First-principles data

Crystal	Case	Functional	Remark	Initial-state O 1s binding-energy shift (relative to its element's mean in the defect-free film) [eV]	Initial-state O 1s binding-energy shift (relative to the same atom without the defect) [eV]
a-InGaZnO4 obtained at a quenching rate of 270 K ps⁻¹	O atom (bonded to 1 In, 1 Ga and 2 Zn; 3.49 Å from the defect) at interstitial H (charge -1; as a hydroxyl; nearest metals Ga at 2.5 Å, In at 2.7 Å, Zn at 3.0 Å, In at 3.4 Å and In at 3.5 Å)	r²SCAN	not checked against measurements; a learned potential made the glass; it may ionize in a larger cell; metals trap two of the electrons, and in HSE06 such forms are almost never as stable as charge +1; without the cell's charged background, about 0.2 eV higher per unit of positive charge; with the core hole its sign may differ	0.35	0.14